Simulation summary

When Sr3Sc2O5Te (space group P4/mmm) is calculated with r²SCAN, the elastic-constant Debye temperature T_D is 406.5 K.

We ran r²SCAN on La2FeGe4 (space group Amm2) (remark: doubtful) and found that its cell volume per atom is 22.4 Å³ per atom.